First-principles data

crystal & system & method & remark & core-level Hf 4f7/2 binding-energy shift (relative to the substrate's own line) [eV] \\
\hline
bare amorphous HfO2 substrate & surface Hf atom (bonded to 5 O, and to O of the adsorbate; 2.0 Å below the adsorbate-free surface's top heavy atom) beside intact adsorbed EtOH, at a coverage of 0.84/nm² & HSE06 ΔSCF on r²SCAN+rVV10 geometries & its lab check passed, but had no case like this; one small patch, and a learned potential made the glass; at best metastable, as a reacted form is lower; less sure for a transition metal in a compound & 0.12 \\